IrGe (space group P21/c) / HSE12s / calculated energy band gap 0.00 eV [experimental value: IrGe (B13, MnP type, Pnma): band gap = 0 eV (a metal, no gap)]
Ag2B2SSe3 (space group P1), P1 order with 50% unlike pairs / HSE06 / calculated energy band gap 2.67 eV
Y2Ag5Si2 (space group P4/mmm, No. 123) / vdW-DF-cx / density of states N(E) averaged over approximately E_F ± 0.2 eV 0.509 states/eV per atom
BaOsGeO6 (space group P312, No. 149), +2.4% shear strain between [1-100] and [11-20] / r2SCAN / strain energy 1.442 meV atom⁻¹ / shear stress component 1.336 GPa
AgNi2SbTe4 (space group I-42m, No. 121) / PBEsol / minimum optical phonon frequency ω_min at the Γ point (imaginary modes negative) 42.45 1/cm
ordered TaGa0.75Al0.25 (space group Pmm2, No. 25) / LDA / calculated energy band gap 0.00 eV
WMo2Ni (space group P4/mmm, No. 123) / MACE-MPA-0 (machine-learned potential) (remark: without LO-TO splitting) / highest-frequency Γ mode without LO–TO splitting 195 1/cm
C34H22S4 (space group C2/m, No. 12), at 1 GPa / SCC-DFTB+LJ (tight binding) (remark: doubtful) / harmonic mean of the directional hole effective masses 3.034 mₑ
Mg2FeH6 (space group Fm-3m) / LDA / ΔH_f -0.50 eV per atom [experimental value: formation enthalpy = -232.2 kJ/mol]
B2 RhFe (space group Pm-3m, No. 221) / r2SCAN (remark: doubtful) / elastic stiffness c11 298.7 GPa / Poisson's ratio ν_H in the Hill approximation 0.324 / longitudinal sound velocity v_l (polycrystalline) 5.783 km s⁻¹
In2PbC (space group P63/mmc, No. 194) / HISS / calculated energy band gap 0.00 eV
Ba5SrLa2In8 (space group I4/mmm) / MS-B86bl / density of states N(E) averaged over approximately E_F ± 0.4 eV 0.687 states/eV per atom
Nb3VSe10 (space group Pm, No. 6) / rev-vdW-DF2 / ΔH_f -0.47 eV per atom
HfZrTi2Pd4Cu4Zn4 (space group I-42m, No. 121) / r2SCAN / calculated energy band gap 0.00 eV
MgAl2SnO6 (space group P-3m1, No. 164), at 1.5 GPa / HSE06+D3 / calculated minimum direct band gap 1.660 eV / median of the energy distribution of optical transitions 12.80 eV
Al2SeSCl2 (space group Pm, No. 6) / PBEsol+D3(BJ) / 193 nm extinction coefficient 1.563
Cs2CuAuCl2Br4 (space group I4/mmm, No. 139), -1% uniaxial strain along [100] / PBEsol / conduction-band effective mass 0.26 mₑ
HfTaFe4 (space group P-3m1, No. 164) / PBEsol (remark: doubtful: two programs disagree under PBEsol) / magnetic moment 0.58 μ_B/atom
Hf5ZrC2P2 (space group Amm2, No. 38), +1.5% biaxial strain in the (100) plane / r²SCAN+SOC / density of states N(E) averaged over approximately E_F ± 0.2 eV 0.358 states/eV per atom
CS2 (space group Cmce), at 1 GPa / HSE06+BSE / binding energy E_bind of the lowest momentum-direct exciton 2.112 eV / E_X (lowest bright state) 3.279 eV
NiCu2Mn2O6 (space group R3, No. 146) / PET-OMat-S+D3(BJ) (machine-learned potential) / minimum optical phonon frequency ω_min at the Γ point (imaginary modes negative) -116.0 1/cm
Ba4O3 (space group R-3m, No. 166) / MACE-MPA-0 (machine-learned potential) / minimum optical phonon frequency ω_min at the Γ point (imaginary modes negative) 29.84 1/cm
LiTiPtGa (space group F-43m) / PET-OMAD-S (machine-learned potential) / atomic volume 13.9 Å^3/atom
La2Ag3Pd (space group Pmm2, No. 25) / BEEF-vdW / atomic volume 25.2 Å^3/atom